Simulation summary

Crystal & Space group & Functional & Result \\
\hline
HfSnO$_4$ & Cmmm & PBE0@PBE & calculated minimum direct energy gap 4.649 eV \\
stolzite (PWO) & - & PBEsol & G$_H$ 25.51 GPa; isotropic Young's modulus in the Voigt–Reuss–Hill (VRH) scheme 68.70 GPa; elastic stiffness coefficient c$_{11}$ 114.2 GPa; elastic stiffness coefficient c$_{12}$ 71.45 GPa; elastic stiffness coefficient c$_{13}$ 53.23 GPa \\